{"compound": "RuRh2", "space_group": "I4/mmm, #139", "method": "r2SCAN", "enthalpy of formation [eV/atom]": 0.0}
{"compound": "CrHf7O16", "space_group": "P1, #1", "method": "r2SCAN0", "enthalpy of formation [eV/atom]": -3.6}